DFT results

r2SCAN run on monoclinic Pd₇Au₅ [C2/m, monoclinic] finished: mean Bader atomic volume of palladium = 15.2 Å³, mean Bader atomic volume of gold = 17.1 Å³